Computed values

Within r2SCAN+rVV10, CaMgF4 in Cmc21 is found to have a static permittivity of 11.0. Within HSE06, Cu2Ta4O11 in C2/c is found to have a static permittivity of 56.1. Within r2SCAN+rVV10, BaAg2SiS4 in I-42m is found to have a static permittivity of 10.0. Within HSE06, SrCa2(PO4)2 in R-3 is found to have a static permittivity of 15.0. NaSrVF6 in P212121 was studied in r2SCAN+U, with HSE06's ε∞, where its static permittivity equals 7.2. NaInSe2 in R-3m was studied in r2SCAN+rVV10, where its static permittivity equals 15.3. Within r2SCAN+U, with HSE06's ε∞, Mn4Ta2O9 in P-3c1 is found to have a static permittivity of 16.1. Within r2SCAN+U, with PBEsol+U's ε∞, LiNiCoF6 in P42nm is found to have a static permittivity of 7.2.